## GaAlB2N4 (Amm2), +2% uniaxial deformation along [001]
GW (G0W0@PBEsol) results
theoretical minimum direct energy gap: 4.630 eV